Formula  Symmetry  Case  Method  Remark  Result
tetragonal MgLaInSiO6  I-4  -  LAK  -  V/N 10.8 Å^3/atom
orthorhombic Co3NiSi2  Pmn21  Pd(Co) (site 2 of 3), 1 in 12  PET-OMat-S (machine-learned potential)  -  substitution energy 0.16 eV
trigonal GaBN2  P3m1  (11-20) slab, 7.2 Å film  AM05  -  computed Eg (direct) 2.237 eV
tetragonal ordered Ga0.4Al0.6Sb  I-4m2  (100) slab, 8.7 Å film  HISS  -  computed electronic band gap 1.49 eV
monoclinic Hf2NiSi2  C2/m  V(Hf)× (8-fold site), 30-atom cell, from the pure elements  r2SCAN  -  defect formation energy 3.95 eV
Li2HgBr4  I-42m  neutral Li-on-Hg antisite, 35-atom cell, from the pure elements  r2SCAN+D4  -  defect formation energy -0.70 eV
rhombohedral KCuCl2  R-3m  -  PBEsol  -  a-axis length 4.838 Å; unit-cell parameter c 20.88 Å; crystal density 2.043 g/cm³; mean nearest-neighbour (NN) spacing 2.338 Å; minimum distance between any two atoms 2.075 Å
triclinic TiNb4TaC6  P1  V(Nb)× (site 1 of 4), 36-atom cell  PBEsol  doubtful: it relaxed to a cell whose proportions differ from the given one's by over 8%  DOS near EF (about ±0.4 eV) 0.306 states/eV per atom